{"compound": "Au2MgSiS4", "space_group": "Pmn21", "method": "DFT (PBEsol)", "theoretical smallest direct gap [eV]": 1.722}